amorphous Si3N4 with 4.3 NH2 and 4.3 NH per nm², reaction [C2H3O2]* + Mo(NtBu)2(NMe2)2 → NMe2* + [C2H3O2]Mo(NtBu)2(NMe2) (Mo(NtBu)2(NMe2)2 = bis(tert-butylimido)bis(dimethylamido)molybdenum) at a full inhibitor layer of acetic acid (bound by AcOH + NH2* → C2H3O2* + NH3; 4.3 per nm²), less one molecule per cell,, 1.16 nm² cell by r2SCAN+rVV10 (remark: not checked against measurements; an unconfirmed saddle; its edge-sharing tetrahedra may be unusually reactive; one patch of a glass that a learned potential made; the slab has a lower form) => transition-state energy (relative to the separated reactants) 1.25 eV, activation barrier (from the adsorbed state) 2.24 eV